| formula | space group | case | theory | remark | result |
|---|---|---|---|---|---|
| C12H12Br2Cl2AuN2 | P-1 | - | r2SCAN+D3(BJ) | - | density of states within about 0.4 eV of the Fermi energy 0.091 states/eV per atom |
| Ta2W4C3N3 | P3m1 | - | r2SCAN | - | density of states within about 0.4 eV of the Fermi energy 0.222 states/eV per atom; arithmetic mean of the Voigt and Reuss shear moduli 244.2 GPa; polycrystalline Young's modulus (Hill) 602.4 GPa; C11 691.7 GPa; C12 220.5 GPa; C13 177.8 GPa |
| TaTiVHfS8 | P2/m | - | vdW-DF2 | - | density of states within about 0.4 eV of the Fermi energy 0.363 states/eV per atom; DOS spin polarization near EF 47.84 %; maximum spin magnetic moment on a single atom 1.661 Bohr magnetons |
| Rh3Ni3Ag2Al8 | P4/mmm | on the lattice of Rh3Ni3Cu2Al8 | SCAN | - | density of states within about 0.4 eV of the Fermi energy 0.373 states/eV per atom |
| NiCo5Ge3 | P63/mcm | at 4 GPa | PBEsol | - | density of states within about 0.4 eV of the Fermi energy 1.054 states/eV per atom; DOS spin polarization near EF -14.91 %; maximum spin magnetic moment on a single atom 0.451 Bohr magnetons |
| GeGa4STe6 | P-3m1 | - | OFR2 | - | density of states within about 0.4 eV of the Fermi energy 0.404 states/eV per atom |
| ZrSnTe10 | Amm2 | at 2 GPa | r2SCAN+rVV10 | - | density of states within about 0.4 eV of the Fermi energy 0.345 states/eV per atom |
| SrCr2NiF8 | Cmmm | - | PBEsol | - | density of states within about 0.4 eV of the Fermi energy 0.446 states/eV per atom; DOS spin polarization near EF 8.31 % |
| Au8AgSn2 | C2/m | - | r2SCAN | - | density of states within about 0.4 eV of the Fermi energy 0.277 states/eV per atom |
| Ti3N2O | C2/m | - | TM | - | density of states within about 0.4 eV of the Fermi energy 0.441 states/eV per atom |
| ZrTiSi4 | P-1 | +3% shear strain between [100] and [010] | MN15-L | - | density of states within about 0.4 eV of the Fermi energy 0.276 states/eV per atom |
| AuSnSb | P213 | +3% biaxial strain in the (001) plane | HSE06 | - | density of states within about 0.4 eV of the Fermi energy 0.332 states/eV per atom |
| PtNiGe2 | Pm | +2.4% biaxial strain in the (100) plane | WC | - | density of states within about 0.4 eV of the Fermi energy 0.317 states/eV per atom |
| W2Pt2S6TeSe | Cm | - | r2SCAN | - | density of states within about 0.4 eV of the Fermi energy 0.315 states/eV per atom |
| Zr7W6O30 | P3 | on the lattice of Ti7W6O30 | r2SCAN | - | density of states within about 0.4 eV of the Fermi energy 0.237 states/eV per atom |
| In3Ga3PSb5 | Pmm2 | -3.6% biaxial strain in the (001) plane | N12-SX | - | density of states within about 0.4 eV of the Fermi energy 0.282 states/eV per atom |
| LaBi2 | Cmce | - | SG4 | - | density of states within about 0.4 eV of the Fermi energy 0.495 states/eV per atom |
| BaRhSi | P213 | - | r2SCAN | - | density of states within about 0.4 eV of the Fermi energy 0.660 states/eV per atom |
| Ti8C2N3 | C2/m | - | HSE06 | - | density of states within about 0.4 eV of the Fermi energy 0.376 states/eV per atom |
| Ba3MnBi2O9 | P-3m1 | - | HSEsol | - | density of states within about 0.4 eV of the Fermi energy 0.071 states/eV per atom; DOS spin polarization near EF 10.69 %; maximum spin magnetic moment on a single atom 3.060 Bohr magnetons |
| Ni7Ge2Si2 | P3m1 | at 9 GPa | r2SCAN | - | density of states within about 0.4 eV of the Fermi energy 0.471 states/eV per atom |
| HfZr2S2Te3Se | P1 | Cm order with 44% unlike pairs | r2SCAN+D3(BJ) | - | density of states within about 0.4 eV of the Fermi energy 0.183 states/eV per atom |
| Ti2Nb2WRu3 | I4mm | - | MS-PBEl | - | density of states within about 0.4 eV of the Fermi energy 0.545 states/eV per atom |
| NbWCu2Al4 | C2 | - | BEEF-vdW | - | density of states within about 0.4 eV of the Fermi energy 0.603 states/eV per atom |
| Cu2MnSbS4 | Fmm2 | spins up-up-down | WC | - | density of states within about 0.4 eV of the Fermi energy 0.414 states/eV per atom; DOS spin polarization near EF 15.08 %; maximum spin magnetic moment on a single atom 3.429 Bohr magnetons |
| Ti2Co3Zn | P-3m1 | on the lattice of Mn2Co3Zn | PBEsol | - | density of states within about 0.4 eV of the Fermi energy 0.737 states/eV per atom |
| NbSn4S6Se4 | P3m1 | - | r2SCAN | - | density of states within about 0.4 eV of the Fermi energy 0.175 states/eV per atom |
| LiScPdGe | P-43m | -0.5% biaxial strain in the (111) plane | PBEsol | - | density of states within about 0.4 eV of the Fermi energy 0.459 states/eV per atom; E_strained − E_unstrained 0.441 meV/atom; direction-averaged in-plane stress σip (positive for tension) -0.820 GPa |
| PuSi2 | Cmmm | - | PBEsol | doubtful: the average over energy may be far from the value at the Fermi level itself, and can even change the other way | density of states within about 0.4 eV of the Fermi energy 1.704 states/eV per atom |
| Co6Sn5Al | Cmmm | no spin | PBEsol | - | density of states within about 0.4 eV of the Fermi energy 0.957 states/eV per atom; E − E(FM start) 28.81 meV per Co atom |
| AuSbAs | P213 | at 1 GPa | PBEsol | - | density of states within about 0.4 eV of the Fermi energy 0.390 states/eV per atom |
| Au7AgCuSn3 | Imm2 | - | r2SCAN | - | density of states within about 0.4 eV of the Fermi energy 0.304 states/eV per atom |